| compound | symmetry | system | functional | remark | result |
|---|---|---|---|---|---|
| α-cristobalite SiO2(101) with 4.9 single silanols per nm² | - | band of the symmetric C-H stretch of CH3 bonded to C (2 modes per cell) at the reacting site after the step O-H* + Ru(EtCp)(dmpd) → O-Ru(dmpd)* + EtCpH (dmpd = 2,4-dimethylpentadienyl), 1.6 nm² cell | r2SCAN+rVV10 | such values missed their lab check in r2SCAN+rVV10; the product may have lower forms | intensity-weighted ⟨ν̃_harm⟩ 3009 cm-1; anharmonic wavenumber ν̃_anh (Morse approximation) 2881 cm-1; harmonic frequency with H replaced by D 2164 cm-1 |
| Si₀.₅Ge₀.₅(100), dimers OH-terminated on Si and H-terminated on Ge, alternating sides along the row | - | band of the symmetric Hf-Cl stretch of Cl bonded to Hf (one mode per cell) at the reacting site after the step O-H* + HfCl4 → O-HfCl3* + HCl, 1.2 nm² cell | rev-vdW-DF2 | one random arrangement of the alloy; the product may have lower forms | vibrational frequency in the harmonic approximation 356 cm-1 |
| A-lanthanum(III) oxide | - | Oᵢ–Ge(La), charge -1, C1 but nearly Cs symmetry, local vibrational mode: the 3rd highest of 5, mostly of atoms other than the defect's O | r²SCAN | its lab check passed, but had no case like this; the structure may be metastable in r2SCAN; the structure changed as it relaxed | vibrational frequency in the harmonic approximation 652 cm-1 |
| clean germanium (100) surface with p(2×2) dimer buckling | - | band of the symmetric N-C stretch of CH3 bonded to N (the higher in wavenumber of 2 such; 3 modes per cell) at the reacting site after the step Hf(NMe2)4 → Hf(NMe2)3* + NMe2*, 1.3 nm² cell | GGA-PBEsol | another conformer than in r2SCAN+rVV10; the product may have lower forms | intensity-weighted ⟨ν̃_harm⟩ 946 cm-1 |
| pristine Rh(111) | - | band of the in-plane vibration of H bonded to three Rh (the higher in wavenumber of 2 such; one mode per cell) at the reacting site before the step Br* + H* → HBr (earlier: HBr dissociates at a bond to H), 1.0 nm² cell | rev-vdW-DF2 | such values missed their lab check in r2SCAN+rVV10 | vibrational frequency in the harmonic approximation 763 cm-1 |
| p(2×2)-O on Ir(111) at a quarter monolayer in fcc hollows | - | band of the symmetric C-H stretch of CH2 bonded to C and Ir (one mode per cell) at the reacting site after the step Ru(EtCp)2 → C14H17Ru* + H* (Ru(EtCp)2 dissociates at a C-H bond of an ethyl's CH3), 1.0 nm² cell | r2SCAN+rVV10 | such values missed their lab check in r2SCAN+rVV10; the product may have lower forms | vibrational frequency in the harmonic approximation 3004 cm-1; anharmonic wavenumber ν̃_anh (Morse approximation) 2869 cm-1; harmonic frequency with H replaced by D 2179 cm-1 |
| alpha-gallium(III) nitride | - | Fᵢ–Ge(Ga), charge 0, Cs symmetry, local vibrational mode: the 6th highest of 8 found about its light atoms, mainly a stretch of Ge-F, in a phonon gap | r²SCAN | its lab check passed, but had no case like this; further local modes may be missing | vibrational frequency in the harmonic approximation 416 cm-1 |
| bare Ru(0001) | - | band of the C-C stretch of CH bonded to two C and Ru (mixed with the skeletal bend at Ru bonded to two C and 9 Ru; the 2nd highest in wavenumber of 3 such; one mode per cell) at the reacting site before the step C5H5* → C5H4* + H* (earlier: Cp is adsorbed alone), 1.0 nm² cell | rev-vdW-DF2 | such values missed their lab check in r2SCAN+rVV10 | vibrational frequency in the harmonic approximation 980 cm-1 |
| zinc-blende indium(III) phosphide | F4̄3m | Hᵢ–Cd(In), charge 0, C3v symmetry, local vibrational mode: the 2nd highest of 3 found about its light atoms, a bend or wag of H across its bond to P, 2-fold degenerate | PBEsol at r2SCAN's lattice | - | harmonic frequency calculated in the 64-atom host supercell with one k-point 456 cm-1 |
| pristine Mo(110) | - | band of the up-and-down vibration of H bonded to three Mo (mixed with the in-plane vibration of H bonded to three Mo; one mode per cell) at the reacting site after the step SiHMe3 → SiMe3* + H*, 1.1 nm² cell | rev-vdW-DF2 | such values missed their lab check in r2SCAN+rVV10; the product may have lower forms | vibrational frequency in the harmonic approximation 1235 cm-1 |
| amorphous InGaZnO₄ surface carrying 6.9 × 10¹⁴ OH/cm² | - | band of the symmetric Si-C stretch of CH3 bonded to Si (one mode per cell) at the reacting site after the step O-H* + SiMe3(NMe2) → O-SiMe3* + HNMe2, 1.2 nm² cell | rev-vdW-DF2 | such values missed their lab check in r2SCAN+rVV10; one small patch, and a learned potential made the glass; the product may have lower forms | vibrational frequency in the harmonic approximation 612 cm-1 |
| (2×1)-reconstructed Si(100) surface with each dimer atom capped by a single H | - | band of the skeletal bend at CH bonded to two C and Hf (mixed with the antisymmetric Hf-C stretch of CH bonded to two C and Hf; skeletal bend at C bonded to three C and Hf; the 3rd highest in wavenumber of 3 such; one mode per cell) at the reacting site after the step Si-H* + Hf(MeCp)2Me(OMe) → Si-Hf(MeCp)2(OMe)* + CH4, 1.2 nm² cell | rev-vdW-DF2 | the product may have lower forms | vibrational frequency in the harmonic approximation 357 cm-1 |